Computed values

r2SCAN run on Pb2BiI (space group R-3m) finished: bulk modulus = 31 GPa
PET-OMat-S (machine-learned potential) run on Er4Au3Li (space group P4/mmm) (remark: not the ground state) finished: formation energy = -0.65 eV/atom